crystal  case  functional  ⟨d⟩ of the stretching bonds [Å]
α-cristobalite SiO2(101) surface with 4.9 single silanol groups per nm²  band of the Si-O stretch of O bonded to Hf and Si (mixed with the Hf-O stretch of O bonded to Hf and Si; one mode per cell) at the reacting site before the step O-HfCl3* + N2H4 → O-HfCl2(NHNH2)* + HCl (earlier: HfCl4 binds at O-H and loses Cl as HCl), simulation cell of 1.6 nm²  rev-vdW-DF2  1.631